triclinic Ga4Al2PAs5 [P1], neutral antisite arsenic on the aluminum sublattice (AsAl) (site 1 of 2), 24-atom supercell, elemental reference states
functional: LDA
remark: doubtful: it includes the strain energy of another functional's geometry
defect formation energy: 2.4 eV

Sc6As5Te [C2/m], neutral Te-on-Sc antisite (site 2 of 2), 36-atom cell, from the pure elements
functional: r2SCAN+D3(BJ)
defect formation energy: 5.7 eV

cubic VRu2Zn [Fm-3m], neutral vanadium vacancy (Vac_V), 32-atom supercell, elemental reference states
functional: GGA-PBEsol
defect formation energy: 4.1 eV

cubic Ba4LaSn3O12 [Im-3m], neutral barium vacancy (VBa), 40-atom supercell, elemental reference states
functional: BEEF-vdW
remark: doubtful: it includes the strain energy of another functional's geometry
defect formation energy: 8.5 eV

cubic ordered FeGa0.5Al0.5 [Fm-3m], neutral iron vacancy (VFe), 32-atom supercell, elemental reference states
functional: HSE
remark: doubtful: it includes the strain energy of another functional's geometry
defect formation energy: -4.4 eV

rhombohedral SnGe5Si8 [R3m], neutral hydrogen interstitial defect (H_i), 42-atom supercell, elemental reference states
functional: PET-OMat-S (machine-learned potential)
defect formation energy: 1.2 eV

tetragonal Hf4N5 [I4/m], neutral nitrogen vacancy (VN) (5-fold site), 36-atom cell, N-rich growth conditions
functional: GAM
remark: doubtful: it includes the strain energy of another functional's geometry
defect formation energy: 2.5 eV

Sr3Pd4Sb4 [Pmmm], neutral Pd-on-Sb antisite (10-fold site), 33-atom cell, from the pure elements
functional: r²SCAN
defect formation energy: 1.6 eV

trigonal Mg2HfPt3 [P-3m1], neutral antisite platinum on the hafnium sublattice (PtHf), 36-atom supercell, elemental reference states
functional: r2SCAN-L
remark: doubtful: it includes the strain energy of another functional's geometry
defect formation energy: 1.7 eV

monoclinic Ba4RhO [P2/m], neutral interstitial rhodium (Rh_i), 24-atom supercell, elemental reference states
functional: PET-OMAD-S (machine-learned potential)
defect formation energy: 0.3 eV

rhombohedral Pd3AuSn2Sb6 [R-3], neutral antisite antimony on the tin sublattice (SbSn), 24-atom supercell, elemental reference states
functional: GGA-PBEsol
defect formation energy: -0.2 eV

trigonal Sr3Ta2TiO9 [P-3m1], neutral antisite titanium on the strontium sublattice (TiSr) (site 2 of 2), 45-atom supercell, elemental reference states
functional: r2SCAN+SOC
defect formation energy: 4.0 eV